Simulation summary

We ran r²SCAN on AgCuCl2 (P3m1) (+1.2% biaxial strain in the (0001) plane) and found that its calculated min. direct gap is 0.594 eV. When SnGe2Si3N8 (Pm, no. 6) (uniaxially strained by -1% along [100]) is calculated with HSE06@PBE, the calculated min. direct gap is 4.078 eV.